Simulation summary

[PET-MAD-S 1.6 (machine-learned potential)] Sn3GeC2 (space group I-4m2): highest zone-centre vibration of the computed cell = 580.5 cm⁻¹
[HSE06] Sc6CoNi3Zn2 (space group I4mm), +1.6% biaxial strain in the (001) plane: volume = 17 Å³/atom
[SevenNet-0 (machine-learned potential)] trigonal CaGeSeO6 (space group P312): bulk modulus = 109 GPa
[r²SCAN] orthorhombic Ga3AlBP5 (space group Imm2): bulk modulus = 99 GPa
[HSE06] NbV2RuN4 (space group P3m1) (remark: doubtful: it includes the strain energy of another functional's geometry): energy of formation = -0.7 eV/atom
[r²SCAN] cubic Hf3TaN (space group Pm-3m) (remark: without LO-TO splitting): top optical phonon = 521 cm-1
[PBEsol] tetragonal Ag10CoNi (space group I4/mmm): elastic constant C13 = 118.4 GPa, elastic constant C33 = 149.5 GPa, elastic constant C44 = 63.45 GPa, largest spin moment on one atom = 1.718 μB, Poisson's ratio (Hill average) = 0.361, longitudinal speed of sound in a polycrystal = 4.141 km/s
[r2SCAN+SOC] tetragonal BaPdSi3 (space group I4mm): volume = 20 Å³/atom